Calculations on trigonal Ca1 Cd2 P2 [P-3m1] with r2SCAN+rVV10 yield a total magnetic moment per atom of 0.0 Bohr magnetons per atom. With r2SCAN meta-GGA, we obtain for the (041) surface of Mn2FeB2 [Cmmm] a work function of 4.7 eV. With diffusion Monte Carlo on cohesion (with LDA's fixed nodes, against r2SCAN), we obtain for rhombohedral O6 Sc1 Y3 [R-3] a change in cohesive energy on going from DFT to diffusion QMC of 0.09 eV/atom. With derived from the RPA on the spins' coupling (on r2SCAN+U's orbitals), we obtain for monoclinic Mn4 O9 P2 [P21/c] a ΔE_RPA = E(FM) − E(lowest antiparallel order) of 31 meV per magnetic atom. Calculations on Co2AlGe [Fm-3m] with r2SCAN meta-GGA yield an E_form of -0.3 eV/atom. With r2SCAN+rVV10, we obtain for monoclinic lutetium metaphosphate (LuP3O9) [Cc] a bulk modulus B of 40 GPa. Calculations on the (110) surface of In2GeS [I-42d] with r2SCAN+rVV10 yield an IP of 5.0 eV. With r2SCAN meta-GGA, we obtain for orthorhombic Ga1 N1 Ti3 [Cmcm] a calculated band gap of 0.0 eV. Calculations on orthorhombic Ag2 Ge1 S2 Te1 [Imm2] with HSE06 hybrid DFT yield a calculated smallest direct gap of 0.97 eV. Calculations on tetragonal Ge1 O2 Sc2 [I4/mmm] with r2SCAN meta-GGA yield a mean atomic volume of 16 Å³/atom. Calculations on MnP-type nickel monosilicide with r2SCAN meta-GGA yield an E_form of -0.5 eV/atom. Experimentally, it has a formation enthalpy of -20.6 kcal/mol, or -0.447 eV/atom (298 K). Calculations on monoclinic N2 O1 Zr2 [C2/m] with r2SCAN meta-GGA yield a shear modulus of 93 GPa and a Young's modulus of 245 GPa. Calculations on Fe3Pt4Cu [P4/mmm] with r2SCAN meta-GGA yield a volumetric mass density of 15.22 g/cm³, an E_compound − E_competing phases of 22 meV/atom, an atomization energy per atom of 5.39 eV/atom and a Fermi-level density of states of 0.59 per eV per atom. With r2SCAN, of the electrons alone, at long wavelengths, we obtain for tetragonal Ag2 Mg1 Se4 Si1 [I-4] an optical index n of 2.486 and a birefringence Δn of 0.075. Calculations on Sc3Fe7B2 [P63/mmc] with r2SCAN meta-GGA yield a volumetric mass density of 5.96 g/cm³, an E_compound − E_competing phases of 49 meV/atom, an atomization energy per atom of 5.02 eV/atom and a Fermi-level density of states of 0.37 per eV per atom. With r2SCAN meta-GGA, we obtain for wurtzite AlN [P63mc] a volumetric mass density of 3.27 g/cm³, an E_compound − E_competing phases of -1623 meV/atom and an atomization energy per atom of 5.82 eV/atom. In experiments on AlN (P63mc), the density is 3.3 g/cm³ (ceramic, AlN > 97%) and the cohesive energy is 267 kcal/mol, or 5.79 eV per atom (four-coordinate structure).